{"formula": "Ca4KAsO3", "sg": "P-6m2", "case": "-3% (10-10) biaxial strain, out-of-plane dimension fixed", "xc": "MACE-MPA-0 (machine-learned potential)", "strain energy [meV per atom]": 12.77, "half-trace of the in-plane stress tensor (compression negative) [GPa]": -3.067}